Simulation summary

Crystal, Symmetry, Theory, Formation energy [eV/atom]
AgCu₃Bi₃, I4mm, DFT-HSE06, 0.1